## clean Si0.5Ge0.5(001)-(2×1) strained to Si (−2.0%), reaction SiH2Cl2(g) → SiHCl2* + H* (dissociative adsorption) at the two atoms of one dimer (bare Si and bare Si), periodic surface cell, 2.36 nm²
r2SCAN+rVV10 results
remark: this method missed its lab check on barriers; one random arrangement of the alloy
activation energy from the adsorbed state: 0.26 eV
ΔE‡ measured from the infinitely separated reactants: -0.21 eV
E_a,rev: 2.12 eV
energetic span of the reaction path (largest rise from any state to a later one): 0.26 eV

## β-silicon nitride, Sb atom occupying a Si lattice site (SbSi), charge 0, spin 1/2, about Cs symmetry, nucleus: Si with 4 N at 1.71 to 1.74 Å, 5.89 Å from the atom with the most spin, mean of 2 alike
PBEsol on HSE06 geometries results
remark: this charge is never the stable one; the isotropic part lacks core polarization
isotropic HFCC of ²⁹Si: -9.71 MHz
b(²⁹Si) (A∥ = a + 2b): -0.56 MHz

## gas-phase reaction Hf(NEtMe)4 + HF → HfF(NEtMe)3 + HNEtMe
ωB97M-V//PBE0-D3(BJ) results
remark: not checked against measurements
reaction enthalpy ΔH_r at T = 298 K: -126.0 kJ/mol
reaction Gibbs energy, Δ_rG, at T = 298 K and p = 1 bar: -135 kJ/mol
reaction Gibbs energy, Δ_rG, at T = 500 K and p = 1 bar: -143 kJ/mol
reaction Gibbs energy, Δ_rG, at T = 700 K and p = 1 bar: -151 kJ/mol

## diamond (carbon), Ga on a lattice site (GaC)
DFT-r2SCAN results
remark: this charge state isn't settled
nearest-neighbour Ga–C distance, charge state +1: 1.77 Å
Δr(Ga) from the lattice site, q = +1: 0.03 Å

## molybdenum phosphide (MoP) (space group P-6m2), neutral P vacancy (VP)
DFT-r2SCAN results
remark: not checked against measurements
formation energy referenced to bulk P: 3.21 eV

## a-SiO2/β-Ga2O3(001), Si atom (bonded to 4 O at 1.59 to 1.65 Å; 5.0 Å into the amorphous SiO2 from the interface) in a stack
DFT-HSE06 results
remark: one small model of the interface
IAO atomic charge of silicon in the electronic ground state: 1.84 e

## CH3/Al-terminated RuAl(100) with an O precoverage of 16.7 nm⁻², cell cross-section 1.07 nm^2
rev-vdW-DF2 results
remark: the surface itself rearranges; the layer rearranges into a lower form than its reference; an adsorbed state may be short-lived; the layer has a lower arrangement that the search missed
net Bader charge of the adsorbate: -0.74 e
change in work function due to adsorption: 0.00 eV
highest unscaled harmonic adsorbate frequency ω_max: 3015 cm-1

## bare Co(0001), reaction MoCl3* → MoCl2* + Cl* (further dissociation; following MoCl5 → MoCl4* + Cl* and then MoCl4* → MoCl3* + Cl*; the grafted Mo is bonded to five Co of the surface), 0.84 nm² cell
r2SCAN+rVV10 results
remark: the reference surface isn't in its lowest form
net Bader charge of the reacting Co atom at the saddle point: 0.16 e
net Bader charge of the reacting Mo atom at the saddle point: 1.14 e
net Bader charge of the reacting Cl atom at the saddle point: -0.56 e

## 3C-SiC (F-43m) with N on 6.25% of the Si sites (3.0×10²¹ cm⁻³), periodic array of neutral dopants, at the undoped r2SCAN lattice, site symmetry 3m, no spin-orbit coupling
LAK on r2SCAN geometries results
remark: not checked against measurements
mag. moment/dopant: 1 Bohr magnetons
N local moment: 0.21 Bohr magnetons
contribution of N's neighbours to the magnetic moment: 0.30 Bohr magnetons

## aluminum nitride (AlN), Al vacancy (VAl), spin magnetic moments of 3 and 2 μB in charge states 0 and -1, respectively
DFT-r2SCAN results
remark: such values missed their lab check
E_rel (q = 0, from the q = -1 geometry): 0.52 eV
dimensionless Huang–Rhys coupling constant S for the defect relaxing in charge state 0 from its charge -1 geometry: 7.5
effective vibrational quantum ħΩ at charge 0 along the generalized coordinate Q between charge states 0 and -1: 56 meV
E_rel (q = -1, from the q = 0 geometry): 0.46 eV
dimensionless Huang–Rhys coupling constant S for the defect relaxing in charge state -1 from its charge 0 geometry: 6.2
effective vibrational quantum ħΩ at charge -1 along the generalized coordinate Q between charge states 0 and -1: 60 meV

## α-cristobalite SiO2(101) surface with 4.9 single silanol groups per nm², surface O atom (bonded to Si, and to Si of the adsorbate; level with the adsorbate-free surface's top heavy atom) beside the adsorbed product of the step O-H* + SiMe2(NMe2)2 → O-SiMe2(NMe2)* + HNMe2, surface coverage 0.61 nm⁻²
r2SCAN on r2SCAN+rVV10 geometries results
remark: the product may have lower forms
Bader charge on O in the ground state: -1.63 e
net Bader charge of the core-ionized oxygen atom, core-hole charge included: -0.91 e

## a single W adatom on bare α-Al2O3(0001)
r2SCAN+rVV10 results
remark: this method missed its lab check on barriers; assumes that the spin changes freely along the path
E_d (hopping, easiest direction): 0.880 eV

## the reaction CH3C(CH)(O)O* → CH3C(O)O* + CH* on Ru(10-11)
RPBE//rev-vdW-DF2 results
remark: not checked against measurements
reaction energy E_rxn, non-interacting separate adsorbates: -1.84 eV

## gas-phase ion-pair formation e⁻ + Ir(MeCp) → Ir⁻ + MeCp⁺ + e⁻
ωB97M-V//ωB97X-D3(BJ) results
remark: not checked against measurements; a ground state's spin is unsure
thermochemical onset at 0 K: 9.43 eV

## hydroxylated m-ZrO2(-111) with 4.5 bridging OH/nm², reaction O-H* + MoCl5 → O-MoCl4* + HCl at a full inhibitor layer of butanethiol (bound by BuSH + OH* → C4H9S* + H2O; 3.0 per nm²), simulation cell cross-section 1.33 nm²
r2SCAN+rVV10 results
remark: not checked against measurements; from a constrained structure, not a true saddle
transition-state level, with the zero of energy at the separated reactants: -0.54 eV
activation barrier from the adsorbed state: 1.80 eV
transition-state energy difference between the inhibited and uninhibited surfaces (inhibited − uninhibited, each at its best site): 1.55 eV

## gaseous AlMeF2⁺, doublet, cation of: difluoro(methyl)aluminium
ωB97X-D3(BJ) results
aluminum–carbon distance: 2.217 Å
central atom–ligand distance d(Al–F): 1.608 Å
carbon–aluminum–fluorine angle: 106 deg
F–Al–F valence angle: 147 deg

## amorphous In-Ga oxide (In:Ga = 2:1), O atom (bonded to 2 In and 1 Ga; 3.79 Å from the defect) at interstitial H (charge -1; as a hydroxyl; nearest metals Ga at 2.4 Å, In at 2.7 Å, In at 2.8 Å, In at 2.8 Å and In at 3.2 Å)
DFT-r2SCAN results
remark: not checked against measurements; a learned potential made the glass; it may ionize in a larger cell; metals trap two of the electrons, and in HSE06 such forms are almost never as stable as charge +1; without the cell's charged background, about 0.2 eV higher per unit of positive charge; with the core hole its sign may differ
initial-state oxygen 1s core-electron binding energy minus its mean value in the film without defects: -0.09 eV
defect-induced initial-state shift in the O 1s binding energy of the same atom: 0.09 eV

## Cs3Cu8Se6 (space group C2/m), r2SCAN structure, axes b < c < a
PBEsol + Boltzmann transport with a constant relaxation time results
remark: the same calculation in r2SCAN missed its lab check on Hall coefficients for a constant mean free path; the mean Hall coefficient's sign depends on the scattering that is assumed; so anisotropic that a polycrystal's value can lie far from the mean
direction-averaged ordinary low-field Hall coefficient R_H at 295 K (negative for electrons): 2.34 ×10⁻¹⁰ m³/C

## layer of I(ads) on Si-terminated C49-TiSi2(021) (axis convention a < c < b), cell cross-section 1.36 nm^2
r2SCAN+rVV10//rev-vdW-DF2 results
remark: not checked against measurements
integral formation energy per adsorbate at 6.6 nm⁻², referred to gaseous I2: -1.54 eV
integral formation energy per adsorbate at 7.4 nm⁻², referred to gaseous I2: -1.45 eV

## silicon (Si), complex of F at an interstitial site and Au on a lattice site (F_i–Au_Si), charge 0, spin 1, about Cs symmetry, nucleus: Si with 4 Si at 2.36 Å, 3.72 Å from the atom with the most spin, mean of 2 alike
DFT-HSE06 results
remark: the ground state is unsure; the isotropic part lacks core polarization
isotropic HFCC of ²⁹Si: -8.27 MHz
b(²⁹Si) (A∥ = a + 2b): -1.36 MHz

## anatase-type TiO2 doped with 1 Ti-site La and 1 O-site F per 8 formula units, lowest-energy arrangement identified, zero stress, space group Cm (No. 8)
r2SCAN+rVV10 results
remark: not checked against measurements; functionals give different space groups
effective coordination number of La: 5.7
maximum displacement of lanthanum atoms from their ideal sites: 0.10 Å
maximum displacement of oxygen atoms from their ideal sites: 0.65 Å
maximum displacement of fluorine atoms from their ideal sites: 0.85 Å

## In-Zn-O in the amorphous phase (In:Zn at. ratio 1:3), O atom (bonded to 1 In and 3 Zn; 3.68 Å from the defect) at interstitial H (charge -1; as a hydroxyl; nearest metals Zn at 2.0 Å, Zn at 2.2 Å, Zn at 2.6 Å, In at 2.6 Å and Zn at 2.7 Å)
DFT-r2SCAN results
remark: such values missed their lab check; a learned potential made the glass; it may ionize in a larger cell; metals trap two of the electrons, and in HSE06 such forms are almost never as stable as charge +1
¹⁷O quadrupole coupling constant (C_Q): 3.20 MHz
electric field gradient asymmetry parameter: 0.77

## a-InGaZnO (In:Ga:Zn = 3:1:2), In atom (neighbours O at 2.08, 2.14, 2.16, 2.18 and 2.25 Å; nearest metal In at 3.27 Å; 4.51 Å from the defect) at an O vacancy (charge +1; the missing O was bonded to 2 In and 1 Ga; nearest metals In at 1.9 Å, In at 2.1 Å, Ga at 2.3 Å, In at 3.3 Å and In at 3.7 Å)
HSE06 on r2SCAN geometries results
remark: a learned potential made the glass; it may ionize in a larger cell; this form is never the stable one in HSE06
s-projected atomic spin population (PAW sphere): 0.004 electrons
p contribution to the atom's net spin in its projector augmented-wave (PAW) sphere: 0.002 electrons
d contribution to the atomic spin moment inside the PAW sphere: 0.001 electrons

## gaseous SiH3I, name: iodosilane
r2SCAN-D4//ωB97X-D3(BJ) results
adiabatic ionization energy: 9.47 eV

## reaction Al(CH3CH(CH2)CH3)3* → Al(CH3CH(CH2)CH3)2* + CH3CH(CH2)CH3* on Al-terminated θ-CuAl2(001) precovered with 15.9 Al per nm², cell cross-section 1.83 nm^2
rev-vdW-DF2 results
remark: this method missed its lab check on clean surfaces' barriers; the surface itself rearranges; no saddle was found on the path
energy of the highest point on the proposed path relative to the gas-phase reactant: -1.36 eV

## a-InGaZnO (In:Ga:Zn = 2:2:1), O atom (of a hydroxyl; neighbours In at 2.22 Å (which has 5 O), In at 2.28 Å (6 O), In at 2.42 Å (5 O); H at 0.973 Å; 0.97 Å from the defect) at interstitial H (charge +1; as a hydroxyl; nearest metals In at 2.6 Å, In at 2.8 Å, In at 2.9 Å, In at 3.0 Å and Ga at 3.1 Å), 1 eV broadening applied, energy calibrant: measured ZnO peak
r2SCAN with a full core hole results
remark: such values missed their lab check; a learned potential made the glass
X-ray absorption onset E_onset at the O K edge (0.25 Mb criterion): 533.09 eV
O K-edge XAS centroid (528–548 eV): 539.08 eV
1st peak energy in O K-XANES (of 3 peaks): 535.8 eV
O K-edge NEXAFS peak energy (2nd peak out of 3): 538.7 eV
O K-edge absorption peak energy (3rd of 3 peaks): 544.9 eV

## a single Ru adatom on two layers of pseudomorphic Ir on Rh(111)
r2SCAN+rVV10 results
remark: this method missed its lab check on metal adatoms; the program warned about an electronic state; functionals disagree on its spin; the slab's magnetism may be an artefact; the added element's arrangement is assumed
atomic adsorption energy with respect to the isolated atom (negative means binding): -5.008 eV

## the gas-phase dissociative electron attachment e⁻ + SeOF2 → SeOF + F⁻
CCSD(T)//ωB97X-D3(BJ) results
remark: not checked against measurements
thermochemical onset at 0 K: 0.43 eV

## gas-phase dissociative ionization e⁻ + Mg(SMe)2 → Mg(SMe) + SMe⁺ + 2 e⁻
ωB97M-V//ωB97X-D3(BJ) results
remark: not checked against measurements
thermochemical onset at 0 K: 12.43 eV

## reaction SiH3I* → SiH2I* + H* on Ru/Si-terminated CsCl-type RuSi(110)
rev-vdW-DF2 results
remark: this method missed its lab check; a pose with a barely broken bond is lower; it probably has a faster way to split
activation energy from the adsorbed reactant: 0.30 eV

## wurtzite Ga0.75Sc0.25N with 16.7% La on the cation sublattice, 0 GPa, Ga28Sc12La8N48 quasirandom supercell, single configuration, one polar domain
r2SCAN+rVV10 results
remark: this method missed its lab check
d33: 15.7 pm/V
d31: -7.2 pm/V
d15: -8.9 pm/V
effective thin-film piezoelectric constant d33,f, clamped in plane, along c: 8.10 pm/V

## Mg-doped layered hexagonal ZnO (50% of cation sites, layers held flat), +1% biaxial strain relative to the wurtzite phase's (0001) plane, one Zn24Mg24O48 SQS cell
DFT-PBEsol results
remark: not checked against measurements
ΔE relative to the wurtzite film: 119.2 meV per formula unit